DFT results

DFT-r2SCAN run on YMg₃Pd (P2₁/m, monoclinic) finished: G-modulus = 21 GPa, tensile modulus = 56 GPa
DFT-r2SCAN run on Re₂SeS₃ (P1̄, triclinic) finished: G-modulus = 28 GPa, tensile modulus = 69 GPa
DFT-r2SCAN run on Sc₃Co₂Si₃ (Cmcm, orthorhombic) finished: G-modulus = 86 GPa, tensile modulus = 211 GPa
r2SCAN+rVV10 run on MnO (I-4m2) finished: G-modulus = 23 GPa, tensile modulus = 66 GPa [experimental value: MnO (cubic, Fm-3m): Young's modulus 173 GPa (polycrystal, 293 K, isotropic average from single-crystal data); MnO (rock salt, Fm-3m): shear modulus 68.9 GPa (303 K, Hill average of single-crystal constants, resonance)]
r2SCAN+rVV10 run on Ga₂SiTe (I4̄2d, tetragonal) finished: G-modulus = 36 GPa, tensile modulus = 89 GPa
DFT-r2SCAN run on SrTe2 (I4/mcm) finished: G-modulus = 21 GPa, tensile modulus = 52 GPa
DFT-r2SCAN run on AcGaO₃ (Pm3̄m, cubic) finished: G-modulus = 113 GPa, tensile modulus = 283 GPa
DFT-r2SCAN run on ZnAlAsSe (Pmm2) finished: G-modulus = 36 GPa, tensile modulus = 91.9 GPa
r2SCAN+U run on NiMnSc₂O₆ (R3, rhombohedral) finished: G-modulus = 85 GPa, tensile modulus = 221 GPa
DFT-r2SCAN run on Mn4Fe2Ga3 (C2/m) finished: G-modulus = 56 GPa, tensile modulus = 144 GPa
DFT-r2SCAN run on Ti₃C₂S (P6₃/mmc, hexagonal) finished: G-modulus = 155 GPa, tensile modulus = 373 GPa
DFT-r2SCAN run on La₃RhPd (P2₁/c, monoclinic) finished: G-modulus = 12 GPa, tensile modulus = 34 GPa